Q: What does r2SCAN+rVV10 give for cubic PbSe(100) deposited on tetragonal SnO(001)?
A: The work of interfacial separation is 0.33 J m⁻², the shortest nearest-neighbour distance across the interface is 3.53 angstrom and the interfacial dipole is 0.16 eV.

Q: What does r2SCAN+rVV10 give for P4/mmm TiAl(101) on I4/mcm CuAl2(110)?
A: The work of interfacial separation is 3.10 J m⁻², the shortest nearest-neighbour distance across the interface is 2.57 angstrom and the CPD is -0.05 eV.